- intermetallic V₆Ir₃Rh (#38): r2SCAN meta-GGA enthalpy of formation -0.3 eV atom⁻¹
- RhCu5Al6 (Cmmm): GAM (remark: doubtful: it includes the strain energy of another functional's geometry) enthalpy of formation -0.3 eV atom⁻¹
- Cu₂In₂TeSeS₂ (#1): DFT (PBEsol) enthalpy of formation -0.4 eV atom⁻¹
- Y₄TeSSe₄ (#8): PET-MAD-S 1.6 (machine-learned potential) enthalpy of formation -2.2 eV atom⁻¹
- potassium lithium fluoride KLi₂F₃ (#139): vdW-DF2 (remark: doubtful: it includes the strain energy of another functional's geometry) enthalpy of formation -3.2 eV atom⁻¹
- magnesium zinc oxide Mg₆ZnO₇ (#139): DFT (PBEsol) enthalpy of formation -2.6 eV atom⁻¹
- Cu3P (P63cm): SG4 (remark: doubtful: it includes the strain energy of another functional's geometry) enthalpy of formation -0.1 eV atom⁻¹; vs experiment: formation enthalpy -36.2 kcal/mol (298 K)
- intermetallic IrCo₁₁ (#187): AM05 enthalpy of formation 0.0 eV atom⁻¹